1. w-aluminium nitride, nearest-neighbor Hf$_{Al}$–V$_{Al}$ pair, in the lowest form on its migration path: HSE06 (remark: a rival form or path lies close; not checked against measurements) lowest principal value of the defect elastic dipole, q = -2, Fermi energy at the valence-band maximum (expansion positive) -12.4 eV, middle principal elastic dipole moment at charge -2, Fermi level at VBM (sign convention: positive expands the crystal) 27.7 eV, largest elastic dipole eigenvalue at charge -2, Fermi energy at the valence-band maximum (positive if the lattice expands) 30.5 eV
2. HF on alpha-cristobalite SiO$_2$(101) bearing 4.9 surface Cl per nm², coverage 0.61 per nm², intact: r2SCAN+rVV10 (remark: not checked against measurements) ΔE$_{ads}$ (negative means binding) -0.28 eV
3. alpha-Al2O3 [R-3c], vacancy of Al, charge +3, spin 2, about C1 symmetry, nucleus: O with 3 Al at 1.84 to 1.94 Å, 2.73 Å from the atom with the most spin: HSE06 (remark: a lower, rearranged state exists; the state is in doubt; the ground state is unsure) principal component of A(¹⁷O) with the smallest absolute value 14.8 MHz, ¹⁷O principal hyperfine coupling constant (middle by magnitude) 15.0 MHz, ¹⁷O HFC principal value A$_{ii}$ (greatest in magnitude) -67.9 MHz, core spin-polarisation contribution to A$_{iso}$(¹⁷O) 23.2 MHz
4. clean Mo(110) surface, reaction Si(OH)(OtBu)3 → C12H27O4Si* + H* (by O-H scission; Si(OH)(OtBu)3 = tris(tert-butoxy)(hydroxy)silane), 1.12 nm² cell, gas at 10 Pa: transition-state theory on optB88-vdW//r2SCAN+rVV10 (remark: r2SCAN+rVV10 missed its lab check on sticking probabilities; crowded by its periodic images; the adsorbed molecule has a nearly broken bond; with estimated vibrations) log10 of the net rate per site in s⁻¹ at 150 °C, for this reaction in the absence of competing ones 4.2, log10 of the net rate per site in s⁻¹ at 250 °C, for this reaction in the absence of competing ones 4.2, log10 of the net rate per site in s⁻¹ at 350 °C, for this reaction in the absence of competing ones 4.1, log10 of the net rate per site in s⁻¹ at 450 °C, for this reaction in the absence of competing ones 4.1
5. 4H-carborundum, nearest-neighbor B$_{C}$–H$_{i}$ pair, 4H polytype, charge 0, Cs symmetry, local vibrational mode: the 2nd highest of 2, a bend or wag of H across its bond to B: PBEsol at r2SCAN's lattice wave number within the harmonic approximation 1372 cm^-1
6. pentamolybdenum trisilicide [No. 140], 0.2 at.% excess Si: PBEsol + transition-state theory with r2SCAN vibrations (remark: the same calculation in r2SCAN missed its lab check on diffusion in compounds; a lower path may exist) E$_a$(Mo, ⊥ c, 300 °C) for net transport, non-tracer 4.96 eV, common logarithm of the basal-plane net-transport diffusivity (not the tracer value) of molybdenum in cm²/s at 100 °C -69.6, common logarithm of the basal-plane net-transport diffusivity (not the tracer value) of molybdenum in cm²/s at 300 °C -46.6, common logarithm of the basal-plane net-transport diffusivity (not the tracer value) of molybdenum in cm²/s at 400 °C -40.0
7. Ti(NH)Cl on the N/Ti-terminated (100) surface of TiN: rev-vdW-DF2 (remark: this method missed its lab check) E$_f$ (vs. Ti(s), HCl(g), NH$_3$(g), H$_2$(g)) -2.45 eV
8. RuI + CO dissociation channel of the isolated RuI(CO) molecule: PBE0-D3(BJ)//ωB97X-D3(BJ) (remark: not checked against measurements; a ground state's spin is unsure) bond dissociation energy at 0 K 2.05 eV
9. antimony adatom on free-standing monolayer hexagonal BN: rev-vdW-DF2 favoured charge state q for E$_F$ in the middle of the gap 0.00 e
10. stack of MoS2, WS2 and WS2 (bottom to top) in AbA BcB CaC stacking, sites lettered from the bottom, anions in capitals, strained to a common lattice: LDA (remark: not checked against measurements) E$_{VBM}$ − E$_{vac}$ (top side) -5.435 eV, conduction band edge with respect to the vacuum level above the slab -4.465 eV
11. reaction TiCpCl2* + AlH(CH3)2Cl* → TiHCpCl2* + Al(CH3)2Cl* on Al-terminated Al3Ti(110): harmonic transition-state theory on optB88-vdW//rev-vdW-DF2 (remark: the same calculation in rev-vdW-DF2 missed its lab check on barriers; an adsorbate has partly split; a much lower path may exist) log10 of the reverse rate constant in s⁻¹ at 300 °C, per site at unit coverages 3.8
12. bare m-ZrO$_2$($\bar{1}$11) surface, etch step CH3Cl(g) → CH3 (on 1 O) + Cl (on 1 Zr) (CH3Cl breaking its C-Cl bond), 1.33 nm² cell: r2SCAN+rVV10 (remark: not checked against measurements) adsorption energy before reaction (negative if bound) -0.78 eV, reaction energy from the separated reactants to the product -1.49 eV
13. non-crystalline InGaZnO$_4$ formed by cooling at 3 kelvin per picosecond, O atom (bonded to 1 In and 2 Ga; 2.99 Å from the defect) at an O vacancy (charge 0; the missing O was bonded to 1 In and 2 Ga; nearest metals Ga at 1.7 Å, In at 1.9 Å, Ga at 2.4 Å, In at 3.3 Å and Ga at 3.4 Å): LAK on r2SCAN geometries (remark: such values missed their lab check; a learned potential made the glass) oxygen-17 quadrupolar coupling C_Q 4.41 MHz
14. reaction WOCl4(g) + 4 SiH2Cl2(g) → WSi2(s) + SiCl4(g) + SiCl3OH(g) + H2(g) + 5 HCl(g): rev-vdW-DF2 (remark: this method missed its lab check, putting depositions too far uphill) electronic energy change of the reaction, ΔE -0.10 eV, free energy change of the reaction at 200 °C, 1 bar of each gas -1.60 eV, free energy change of the reaction at 300 °C, 1 bar of each gas -1.91 eV, free energy change of the reaction at 400 °C, 1 bar of each gas -2.21 eV
15. amorphous mixed oxide of indium, gallium and zinc in the atomic proportions 1:3:6, Zn atom (bonded to 3 O; to 4 O without the defect; 1.62 Å from the defect) at an O vacancy (charge 0; the missing O was bonded to 1 Ga and 3 Zn; nearest metals Ga at 1.6 Å, Zn at 1.6 Å, Zn at 1.9 Å, Zn at 2.5 Å and Zn at 3.3 Å): r²SCAN (remark: not checked against measurements; a learned potential made the glass; with the core hole its sign may differ) initial-state zinc 1s core-electron binding energy minus its mean value in the film without defects 1.02 eV, initial-state ΔBE(Zn 1s) vs. the same atom without the defect 0.77 eV
16. interstitial Sn in amorphous Al$_2$O$_3$, charge +2, mean over cells' lowest sites: r²SCAN (remark: this method missed its lab check; a learned potential made the glass) distance from Sn to its nearest neighbor 2.06 Å
17. aqueous reaction between HF and the [Ga(OH)$_3$(NH$_2$)]⁻ anion yielding NH$_3$ and [GaF(OH)$_3$]⁻, undissociated molecules at 1 mol/L in pure water, no explicit solvent: ωB97M-V/SMD//B3LYP-D4 (remark: checked against only a few measurements; the continuum hydrates HF too weakly; continuum solvation is poor at so high a charge) reaction free energy at 25 °C -102.2 kJ mol⁻¹, electronic reaction energy -101.3 kJ mol⁻¹
18. gas-phase reaction SiF3(OMe) → SiF3 + OMe: ωB97M-V//PBE0-D3(BJ) (remark: not checked against measurements) bond dissociation enthalpy at 298 K 522.2 kJ mol⁻¹, reaction Gibbs free energy at 298 K and 1 bar 473 kJ mol⁻¹, reaction Gibbs free energy at 500 K and 1 bar 438 kJ mol⁻¹, reaction Gibbs free energy at 700 K and 1 bar 403 kJ mol⁻¹
19. hydroxylated monoclinic HfO2(-111), with 2.3 terminal OH and 2.3 bridging OH per nm², reaction O-H* + SiH2(NEt2)2 → O-SiH2(NEt2)* + HNEt2 (first ligand exchange), 1.31 nm² cell: HSE06-D3(BJ)//r2SCAN+rVV10 (remark: not checked against measurements; the by-product is still bonded; the reference surface relaxed to a lower form) ΔE$_{rxn}$ from the separated reactants to the adsorbed products, prior to desorption -1.50 eV, desorption energy of the gaseous product 1.11 eV
20. reaction cyclo[CH(SiI3)CHCHCHCH]* → cyclo[CH(SiI2)CHCHCHCH]* + I* on Si-terminated TiSi(210) (axes b < c < a): RPBE//rev-vdW-DF2 (remark: not checked against measurements) energy change of the surface reaction, each species adsorbed on its own -0.63 eV
21. platinum [No. 225], O at a vacancy trap site, vacancies in equilibrium, under 1 bar of O2, if no compound forms: RPBE on rescaled r2SCAN geometries (remark: not checked against measurements; run without spin, though r2SCAN would give the crystal moments) log₁₀ c$_{eq}$ (dissolved O atoms per host atom, T = 100 °C) -22.4, log₁₀ c$_{eq}$ (dissolved O atoms per host atom, T = 400 °C) -14.1, log₁₀ c$_{eq}$ (dissolved O atoms per host atom, T = 800 °C) -10.2
22. Ge–Ge scission by HF in aqueous media (germanium modeled as the GeH(GeH$_3$)(OH)–GeH$_3$ cluster), 3 further explicit waters, etchant at 1 mol/L, an alternative to the lowest path found, direct path with no adduct: ωB97M-V/SMD//B3LYP-D4 (remark: this method missed its lab check; ωB97M-V's barriers for Ge and SiGe are far above those from measured etch rates) Gibbs free energy barrier at 25 °C (largest rise from the reactants or any preceding minimum) 137.2 kJ mol⁻¹
23. pristine C54-TiSi$_2$(001), reaction Ru(chd)(CO)3 → C9H7O3Ru* + H* (by C-H scission; Ru(chd)(CO)3 = tricarbonyl(1,3-cyclohexadiene)ruthenium), 1.57 nm² cell, gas at 10 Pa: transition-state theory on rev-vdW-DF2//r2SCAN+rVV10 (remark: this method missed its lab check on sticking probabilities; includes a rearrangement of the surface; the adsorbed molecule has a nearly broken bond; the slab has a lower form; with estimated vibrations) Arrhenius activation energy for reaction from the adsorbed state (250 °C) 0.75 eV, log10(k/s⁻¹) from the adsorbed state at 250 °C 5.7
24. hydrogenated amorphous silicon nitride (SiN:H) with 20% H (modelled as Si44N62H26), reaction Si-N + HF → Si-F + H-N of one molecule with one Si-N bond, at one 1.78 Å bond picked for a low transition state, with the attacked Si bonded to 4 N, and the leaving N to 1 H and 2 Si at angles of 112° and 133° to the bond: transition-state theory on r2SCAN+rVV10 (remark: not checked against measurements; the glass is a bond-switching model; the highest of 2 saddles; the attacked bond doesn't fully break; a higher saddle may lie on the way; no tunnelling or back reaction) log₁₀ A (pre-exponential factor A in s⁻¹, with zero-point correction, 25 °C) 11.5, log10 of the reaction rate constant k in s⁻¹ at 400 °C, starting from the molecular precursor state beside the bond 10.1, log10 per-bond rate (s⁻¹, equilibrated with 1 bar of gas, 400 °C) 7.2, log₁₀ A (pre-exponential factor A in s⁻¹, with zero-point correction, 400 °C) 11.9, log10 of the reaction rate constant k in s⁻¹ at 900 °C, starting from the molecular precursor state beside the bond 11.0, log10 per-bond rate (s⁻¹, equilibrated with 1 bar of gas, 900 °C) 6.3
25. atomic O adsorbed on bare InP(110), coverage 0.68 per nm²: r2SCAN+rVV10 d$_{min}$(O_ads-P_surf) 1.51 Å
26. gaseous OsI2⁺, sextet, cation of: osmium diiodide: ωB97X-D3(BJ) distance between the central Os atom and a coordinating I atom 2.476 Å, ∠I–Os–I 139 deg
27. the reaction SiHF3* → SiHF2* + F* on Ir(211): harmonic transition-state theory on RPBE//rev-vdW-DF2 (remark: it probably has a faster way to split; DFT didn't follow the whole path; the reactant is unbound in this method, so this means little) base-10 logarithm of the forward reaction rate constant in s⁻¹ at 200 °C 1.5, base-10 logarithm of the forward reaction rate constant in s⁻¹ at 300 °C 3.3, base-10 logarithm of the forward reaction rate constant in s⁻¹ at 400 °C 4.6
28. Ne + K system (two neutral atoms in free space), lowest electronic state found, head-on collision, by centre-of-mass energy: scalar-relativistic ωB97M-V (remark: not checked against measurements) distance of closest approach at 1000 eV 0.3843 Å, distance of closest approach at 3000 eV 0.234 Å
29. amorphous Si$_3$N$_4$ with F and NH surface densities of 4.3 and 4.3 nm⁻², respectively, reaction BuSH → SBu* + H* (by S-H scission, opening one of the surface's Si-N bonds; BuSH = butanethiol), 1.16 nm² cell, gas at 10 Pa: transition-state theory on ωB97M-V//r2SCAN+rVV10 (remark: r2SCAN+rVV10 missed its lab check on sticking probabilities; its edge-sharing tetrahedra may be unusually reactive; one patch of a glass that a learned potential made; the product can fall back, so it assumes a further step that takes 1 s; the slab has a lower form) log10 of the net rate per site in s⁻¹ at 150 °C, for this reaction in the absence of competing ones -7.9, log10 of the net rate per site in s⁻¹ at 250 °C, for this reaction in the absence of competing ones -9.0, log10 of the net rate per site in s⁻¹ at 350 °C, for this reaction in the absence of competing ones -9.7, log10 of the net rate per site in s⁻¹ at 450 °C, for this reaction in the absence of competing ones -10.1
30. process ScH$_2$(NH$_2$)(g) + e⁻ → ScH(NH$_2$)(g) + H⁺(g) + 2e⁻: r2SCAN-D4//ωB97X-D3(BJ) (remark: not checked against measurements) thermodynamic threshold (T = 0 K) 16.67 eV
31. gas-phase reaction GeMe3(NHiPr) → GeHMe3 + HN=CMe2: transition-state theory on r2SCAN-D4//PBE0-D3(BJ) (remark: not checked against measurements) log10(k∞/s⁻¹) at 200 °C -17.8, log10(k∞/s⁻¹) at 300 °C -12.4, log10(k∞/s⁻¹) at 400 °C -8.6
32. amorphous oxide of In and Zn in the atomic ratio 1:1, In atom (with a share of the trapped electrons; neighbours O at 2.15, 2.19 and 2.26 Å; nearest metal In at 2.97 Å; 1.96 Å from the defect) at an O vacancy (charge 0; the missing O was bonded to 3 In and 1 Zn; nearest metals In at 2.0 Å, In at 2.4 Å, Zn at 2.6 Å, In at 2.8 Å and Zn at 3.4 Å): r²SCAN (remark: such values missed their lab check, which had only other elements; a learned potential made the glass) ¹¹⁵In C_Q -301 MHz, EFG asymmetry parameter η 0.64